Simulation summary

We ran HSE06 hybrid DFT on cubic AuSnBi (F-43m) (remark: without LO-TO splitting) and found that its highest optical phonon frequency at Γ is 91 cm^-1.